rhombohedral BaTi$_{4}$Se$_{8}$ (#166) / r2SCAN+rVV10 / formation energy per atom: -1.49 eV atom⁻¹
In2Te2S (Cc), temperature: 300 / r2SCAN+rVV10 / lattice contribution to the c-axis thermal conductivity at room temperature from Boltzmann transport theory at the r2SCAN level: 2.73 W m⁻¹ K⁻¹
orthorhombic AgHgSI (#19) / HSE06 / net magnetization: 0.00 μ_B/atom
Cu2Ga2Te3S (C2) / r²SCAN / r2SCAN phonon thermal conductivity in the a direction at room temperature from Boltzmann transport theory: 7.42 W m⁻¹ K⁻¹ / lattice contribution to the thermal conductivity along b at room temperature (Boltzmann transport, r2SCAN meta-GGA): 6.96 W m⁻¹ K⁻¹ / lattice contribution to the c-axis thermal conductivity at room temperature from Boltzmann transport theory at the r2SCAN level: 6.94 W m⁻¹ K⁻¹ / thermal-conductivity-weighted median phonon mean free path at room temperature from r2SCAN BTE calculations: 115.5 nm / Tr(κ$_{L}$)/3 of the isotopically pure material at room temperature (BTE, r2SCAN functional): 7.23 W m⁻¹ K⁻¹ / four-phonon (4ph) share of scattering among the phonons responsible for heat transport at room temperature from the Peierls–Boltzmann equation in r2SCAN: 12.2 %
wurtzite-derived zinc antimony nitride / r²SCAN / r2SCAN phonon thermal conductivity in the a direction at room temperature from Boltzmann transport theory: 31.20 W m⁻¹ K⁻¹ / lattice contribution to the thermal conductivity along b at room temperature (Boltzmann transport, r2SCAN meta-GGA): 36.00 W m⁻¹ K⁻¹ / lattice contribution to the c-axis thermal conductivity at room temperature from Boltzmann transport theory at the r2SCAN level: 42.48 W m⁻¹ K⁻¹ / thermal-conductivity-weighted median phonon mean free path at room temperature from r2SCAN BTE calculations: 246.4 nm / Tr(κ$_{L}$)/3 of the isotopically pure material at room temperature (BTE, r2SCAN functional): 38.51 W m⁻¹ K⁻¹ / four-phonon (4ph) share of scattering among the phonons responsible for heat transport at room temperature from the Peierls–Boltzmann equation in r2SCAN: 6.4 %
GaAl2P3 (Cc) / HSE06+D3 / net magnetization: 0.00 μ_B/atom
Ti2SbP (P63/mmc) / r²SCAN / density: 5.72 g/cm3 / energy above the convex hull of competing phases: -62 meV atom⁻¹ / atomisation energy per atom: 4.84 eV atom⁻¹ / DOS(E$_{F}$): 0.35 per eV per atom
monoclinic Mg$_{2}$NiTa$_{2}$O$_{8}$ (#15) / Boltzmann equation in the hybrid HSE06 (remark: without scattering by spins) / lattice thermal conductivity anisotropy ratio κ$_{max}$/κ$_{min}$ at room temperature (BTE, HSE06): 1.43 / HSE06 Boltzmann-transport lattice thermal conductivity κ$_{l}$ along the poorest-conducting direction at room temperature: 4.15 W m⁻¹ K⁻¹ / average lattice thermal conductivity at room temperature (HSE06): 4.85 W m⁻¹ K⁻¹
LaNiB3O7 (Cmme) / r2SCAN+U / incompressibility: 208 GPa
2H-niobium diselenide / r²SCAN / shear elastic modulus: 19 GPa / Young's modulus (Y): 49 GPa
spinel ZnFeCrO$_{4}$ (#74) / r2SCAN+U / volume per atom: 10.5 Å³ per atom
tetragonal V$_{3}$W$_{5}$ (#123) / Eliashberg theory (on r2SCAN's linear response, with PBEsol's spin-orbit correction) / γ (r2SCAN, with SOC correction if any): 10.26 mJ/(mol K²) / anisotropic Eliashberg T$_{c}$ (r2SCAN, with any spin-orbit correction): 0.0 K / electron-phonon interaction constant λ: 0.20 / T$_{c}$ (iso. Eliashberg, r2SCAN, incl. any SOC correction): 0.0 K / λ$_{ep}$⟨(ħω)²⟩ in r²SCAN, including any correction for spin–orbit coupling: 136 meV² / Allen–Dynes logarithmic average frequency: 21.2 meV